Simulation summary

| Formula | Symmetry | Method | States at the Fermi level [per eV per atom] |
|---|---|---|---|
| CoAu$_{8}$ | I4/mmm, no. 139 | r2SCAN | 0.29 |
| MoO$_{2}$F | Cm, no. 8 | r2SCAN+U | 0.12 |
| SrAg2Zn | Cmcm | r2SCAN | 0.37 |
| Sr2IrSnN | P4/mmm | r2SCAN | 0.63 |